First-principles data

According to PBEsol on rescaled r²SCAN geometries, a free-standing 1.12 nm thick (10-10) film of MoP (space group P-6m2) (8 atomic layers, unlike faces with the top one P-terminated) (remark: this method missed its lab check on elements' work functions) has an average work function of the top and bottom surfaces of 4.86 eV.
At the rev-vdW-DF2 level, Al-terminated RuAl(100) with an adlayer of N(CH3)2 (cell cross-section 1.07 nm^2) shows a φ (coverage 3.7 nm⁻²) of 3.11 eV, an average Bader charge per adsorbate at a coverage of 3.7 nm⁻² of -0.89 e, a φ (coverage 4.7 nm⁻²) of 3.29 eV, an average Bader charge per adsorbate at a coverage of 4.7 nm⁻² of -0.87 e, a φ (coverage 5.6 nm⁻²) of 3.71 eV and an average Bader charge per adsorbate at a coverage of 5.6 nm⁻² of -0.80 e.
According to PBEsol on rescaled r²SCAN geometries, a free-standing (100) slab, 1.3 nm thick, of Si1 Ti1 (space group Pnma) (slab of 16 atomic layers cleaved to leave Ti 0.86 Å above the underlying Si plane on each face) (remark: this method missed its lab check on elements' work functions) has a Φ of 3.00 eV.
According to r²SCAN+rVV10, a fully strained (unrelaxed in-plane) epitaxial Ru layer on Ni(110) (2 ML film) has an electron work function of 4.79 eV, a minimum interatomic distance between the first monolayer and substrate Ni of 2.54 Å, a first-layer Bader charge per atom of 0.00 e, a magnitude of the Hirshfeld spin moment per top-layer atom of 0.36 μ_B and a d-band center of the top layer relative to the Fermi level of -1.74 eV.
At the r²SCAN+rVV10 level, a fully strained (unrelaxed in-plane) epitaxial W layer on Ag(110) (1 ML coverage) shows an electron work function of 4.67 eV, a minimum interatomic distance between the first monolayer and substrate Ag of 2.75 Å, a first-layer Bader charge per atom of 0.39 e, a magnitude of the Hirshfeld spin moment per top-layer atom of 1.35 μ_B and a d-band center of the top layer relative to the Fermi level of -0.16 eV.
At the r²SCAN+rVV10 level, a fully strained (unrelaxed in-plane) epitaxial Pt layer on Zn(0001) (3 ML film) shows an electron work function of 5.34 eV, a minimum interatomic distance between the first monolayer and substrate Zn of 2.71 Å, a first-layer Bader charge per atom of -0.19 e, a magnitude of the Hirshfeld spin moment per top-layer atom of 0.00 μ_B and a d-band center of the top layer relative to the Fermi level of -2.71 eV.
According to r²SCAN+rVV10, initially bare Ag(111), after adsorbing 6.9 I per nm² (0.86 nm² cell) (remark: a rebuilt layer, which a real surface needn't reach; this method missed its lab check on level shifts) has a WF of 5.55 eV and a work function change upon surface modification of 1.05 eV.
According to r²SCAN+rVV10, a full inhibitor layer of butylamine (bound by BuNH2 → C4H10N* + ½ H2) on clean (111) facet of Cu (1.48 nm² surface unit cell, packing density 6.1 molecules/nm²) (remark: the full layer is unfavourable at 200 °C and 100 Pa) has an electron work function of 3.00 eV.
At the rev-vdW-DF2 level, the CN adsorbate layer on the Si termination of HfSi(210) (axis convention b < c < a) (cell cross-section 1.07 nm^2) (remark: at best metastable in rev-vdW-DF2; lies above a mixture of thinner and denser layers in rev-vdW-DF2) shows a φ (coverage 8.4 nm⁻²) of 6.76 eV and an average Bader charge per adsorbate at a coverage of 8.4 nm⁻² of -1.00 e.
At the rev-vdW-DF2 level, an adlayer of HCOO on Mo(111) (1.2 nm² cell) (remark: the surface itself rearranges) shows a φ (coverage 11.6 nm⁻²) of 6.07 eV and an average Bader charge per adsorbate at a coverage of 11.6 nm⁻² of -0.79 e.
According to rev-vdW-DF2, an adlayer of atomic Ta on Si-terminated TaSi2(10-12) (1.53 nm² cell) (remark: the surface itself rearranges; lies above a mixture of thinner and denser layers in rev-vdW-DF2) has a φ (coverage 3.9 nm⁻²) of 4.17 eV and an average Bader charge per adsorbate at a coverage of 3.9 nm⁻² of 0.61 e.
According to r²SCAN on rescaled PBEsol geometries, a free-standing (110) slab, 0.8 nm thick, of Al1 Co1 (space group Pm-3m) (4-atomic-layer slab, ordered H adsorption on the top side at a coverage of 8.9 × 10¹⁴ atoms/cm²) (remark: this method missed its lab check on elements' work functions) has an average work function of the top and bottom surfaces of 4.78 eV.
At the RPBE on rescaled r²SCAN geometries level, a suspended 0.43 nm diameter [100]-oriented nanowire of Rh (space group Fm-3m) (4 atoms per unit cell) (remark: this method missed its lab check on elements' work functions) shows a Φ of 3.93 eV.
At the rev-vdW-DF2 level, an adlayer of atomic H on N/Ti-terminated TiN(100) (1.07 nm² cell) shows a φ (coverage 0.9 nm⁻²) of 3.69 eV, an average Bader charge per adsorbate at a coverage of 0.9 nm⁻² of -0.50 e, a φ (coverage 3.7 nm⁻²) of 3.84 eV, an average Bader charge per adsorbate at a coverage of 3.7 nm⁻² of -0.06 e, a φ (coverage 5.6 nm⁻²) of 4.14 eV and an average Bader charge per adsorbate at a coverage of 5.6 nm⁻² of -0.05 e.
According to r²SCAN+rVV10, pseudomorphic Os on Ag(110) (1 monolayer) has an electron work function of 4.67 eV, a minimum interatomic distance between the first monolayer and substrate Ag of 2.75 Å, a first-layer Bader charge per atom of -0.03 e, a magnitude of the Hirshfeld spin moment per top-layer atom of 2.41 μ_B and a d-band center of the top layer relative to the Fermi level of -1.10 eV.
At the rev-vdW-DF2 level, an adlayer of Cp on Si-terminated ZrSi2(021) (axes c < a < b) (cell cross-section 1.53 nm^2) shows a φ (coverage 4.6 nm⁻²) of 3.96 eV, an average Bader charge per adsorbate at a coverage of 4.6 nm⁻² of -0.70 e, a φ (coverage 5.2 nm⁻²) of 4.04 eV and an average Bader charge per adsorbate at a coverage of 5.2 nm⁻² of -0.63 e.